Task: estimate the r2SCAN+rVV10 result for the band of the Si-O stretch of OH bonded to Al and Si (one mode per cell) at the reacting site after the step O-SiMe3* + Al2Me6 → O-Al2Me5* + SiMe4 (earlier: SiMe3(NMe2) binds at O-H and loses NMe2 as HNMe2) on α-cristobalite SiO2(101) with 4.9 single silanols per nm² (1.6 nm² cell) (remark: the product may have lower forms).
Answer: average length of the stretching bonds 1.680 angstrom, Cartesian harmonic force constant k coupling the two atoms along their bond 18.8 eV/Å² and band composition (share of the assigned motion) 67 %